Crystal, Space group, Case, Method, Remark, Electron affinity (EA) [eV]
BeZnS2, Cm, "(010) surface, 9.0 Å film", r2SCAN+D4, -, 3.27
orthorhombic potassium zirconium fluoride KZrF₅(1 0 0) slab, "Immm, no. 71", 10.4 Å thick film, LDA, -, 2.58
monoclinic Pt₂Se₅TeZr, "Cm, no. 8", "freestanding sheet, number of layers: 2", r2SCAN+rVV10, doubtful, 4.53
orthorhombic BrMnSbSe₂(0 1 0) slab, "Pnma, no. 62", 7.9 Å thick film, LDA, not the ground state, 4.57
BaCF, C2/m, "(010) surface, 4.3 Å film", HSE06, -, 0.95
trigonal AsAuHLa(11-20) slab, "P3m1, no. 156", 6.5 Å thick film, r²SCAN, -, 3.77
monoclinic ordered PtS₀.₅Se₁.₅, "Pm, no. 6", "freestanding sheet, number of layers: 2", LDA, doubtful, 5.02
AgZnInSe3, Cm, "(010) surface, 8.3 Å film", HSE06, -, 4.04